Calculated properties

r²SCAN+rVV10 run on ordered W0.75Mo0.25Te0.5SeS0.5 (P3m1) finished: ΔEf = -0.53 eV atom⁻¹